First-principles data

| crystal | space group | system | method | remark | result | experiment |
|---|---|---|---|---|---|---|
| NbFeGe | Pnma | (010) surface, 7.6 Å film | r2SCAN+rVV10 | doubtful: it includes the strain energy of another functional's geometry | specific surface energy 2.0 J/m² | - |
| MgPtNiAl | F-43m, No. 216 | neutral aluminum-on-nickel antisite defect, 32-atom cell | r2SCAN | - | D(E) averaged from about 0.4 eV below to about 0.4 eV above EF 0.423 states/eV per atom | - |
| silicon dioxide | P21/c, No. 14 | - | rev-vdW-DF2 | doubtful: it includes the strain energy of another functional's geometry | ΔEf -2.9 eV atom⁻¹ | SiO2 (phase not stated): formation enthalpy -909 kJ/mol (from combustion enthalpy of the element) |
| Al7P2As5 | I-4m2 | neutral Al vacancy (site 1 of 4), 70-atom cell, from the pure elements | r2SCAN | - | formation enthalpy 4.6 eV | - |